First-principles data

Crystal  Symmetry  lab value  Functional  Result
tetragonal Zr4Ru3Os  I4/mmm  -  DFT-r2SCAN  density 10.26 g/cm³; energy above competing phases 0 meV/atom; cohesive energy 6.92 eV/atom; states at Fermi level 0.23 per eV per atom
LT-TiPtGe  -  -  DFT-r2SCAN  density 9.97 g/cm³; energy above competing phases -232 meV/atom; cohesive energy 5.72 eV/atom
BaHg2  P6/mmm  -  DFT-r2SCAN  density 9.24 g/cm³; energy above competing phases -47 meV/atom; cohesive energy 1.57 eV/atom; states at Fermi level 0.83 per eV per atom
monoclinic WO3 (tungsten trioxide)  P21/c  WO3 (triclinic, P-1): density = 7.16 g/cm³, cohesive energy = 6.3084 eV per atom (0 K)  DFT-r2SCAN  density 7.13 g/cm³; cohesive energy 6.43 eV/atom
tetragonal MnFeAs  P4/nmm  -  DFT-r2SCAN  density 7.02 g/cm³; energy above competing phases 7 meV/atom; cohesive energy 3.88 eV/atom; states at Fermi level 0.04 per eV per atom
TlPb2S2Cl  Cmme  -  r2SCAN+rVV10  density 7.15 g/cm³; cohesive energy 3.49 eV/atom
monoclinic AgI (silver iodide)  Cm  AgI (iodargyrite, P63mc): density = 5.69 g/cm³ (measured specific gravity); AgI (phase not stated): cohesive energy = 109 kcal/mol  DFT-r2SCAN  density 6.08 g/cm³; energy above competing phases 37 meV/atom; cohesive energy 2.34 eV/atom
tetragonal YFeSi  P4/nmm  -  DFT-r2SCAN  density 5.23 g/cm³; energy above competing phases 55 meV/atom; states at Fermi level 0.69 per eV per atom